Calculated properties

With r2SCAN meta-GGA, we obtain for the (11-20) surface of Au1 Cu1 Pd1 Sn2 in P3m1 (8.9 Å thick) a density of states within about 0.2 eV of the Fermi energy of 0.443 states/eV per atom.
With SevenNet-l3i5 (machine-learned potential), we obtain for substitutional Ge on the Sb site (GeSb) in Bi1 Sb1 Se1 Te2 in R3m (substitution level 1/7) (remark: doubtful: it includes the strain energy of another functional's geometry) an energy of substitution of 0.20 eV.
With DFT (PBEsol), we obtain for Al2 C3 Zr5 in C2/m an a-axis lattice constant of 5.718 Å, a lattice parameter b of 3.301 Å and a length of lattice vector c of 17.25 Å.
With HSE06+D3(BJ), we obtain for Mg1 O2 Pb1 in P4/nmm a theoretical E_g (direct) of 2.888 eV.
Calculations on the (001) surface of N3 Nb1 Ti2 in I4/mmm (12.8 Å thick) with DFT (PBEsol) yield a mean nearest-neighbor separation of 2.069 Å, a separation of the film's two opposite outermost atomic planes of 10.81 Å and a minimum atomic pair distance r_min of 1.990 Å.
Calculations on a sheet of MoReS4 in Cm (1 layer) with DFT (PBE) (remark: doubtful: it includes the strain energy of another functional's geometry) yield a formation energy from the elements of -0.59 eV per atom.
With DFT (PBEsol), we obtain for ordered PbSe0.5S0.5 in P4/mmm a B_0 of 54 GPa.
Calculations on the (110) surface of Cu1 Fe2 Ni1 in P4/mmm (3.6 Å thick) with DFT (PBE) yield a density of states within about 0.2 eV of the Fermi energy of 0.945 states/eV per atom, a spin polarisation near the Fermi level of -69.85 % and a highest spin moment of any atom of 2.826 μ_B.
With r²SCAN+rVV10, we obtain for substitutional vanadium on the W site in ordered W0.5Mo0.5S1.5Se0.5 in P3m1 (substitution level 1/4) (remark: doubtful: it includes the strain energy of another functional's geometry) an energy of substitution of -0.32 eV.
With HSE06@PBE, we obtain for Cd3 Ga1 In1 O8 Sn1 in Cm a theoretical E_g of 1.95 eV.
Calculations on a neutral vacancy on the N sublattice (VN) (next to 1 Ge and 2 Si) in ordered Ge0.5Si2.5N4 in I-4 (supercell of 28 atoms) with RPBE yield a theoretical largest energy gap near the Fermi level of 1.294 eV and a theoretical HOMO-LUMO energy gap ΔE_HL of 0.348 eV.
Calculations on the (0001) surface of Cu2 Hf1 P2 in P-3m1 (6.1 Å thick) with DFT (PBE) yield a density of states within about 0.2 eV of the Fermi energy of 0.193 states/eV per atom.
With DFT (PBE), we obtain for Na2 O1 S5 Ta2 in I4/mmm an average volume per atom of 20.4 Å^3/atom.
With WC, we obtain for the (0001) surface of Co1 Cu2 in P-3m1 (19.0 Å thick) a magnetic moment per atom of 0.53 μB/atom.
With DFT (PBEsol), we obtain for substitutional Se on the N site (SeN) (site 2 of 4) in N3 Sc2 Y1 in Pmmm (substitution level 1/12) an a-axis lattice constant of 3.280 Å, a lattice parameter b of 4.741 Å, a length of lattice vector c of 9.962 Å, an avg. dopant–NN distance (6 neighbors) of 2.560 Å and a volume change per atom of 5.437 %.
With r²SCAN+D4, we obtain for the (11-20) surface of CuPt-ordered In0.5Ga0.5As (10.4 Å thick) a theoretical E_g (direct) of 1.129 eV. When In0.5Ga0.5As (alloy, F-43m) is measured, the band gap is 0.72 eV (polycrystal, 300 K, direct, n = 5e16 to 2.5e18 cm-3, photoconductivity).